DFT results

Br3ClMgRb2(100) slab (Immm, no. 71), 12.5 Å thick film
functional: GGA-PBEsol
ionization energy: 5.63 eV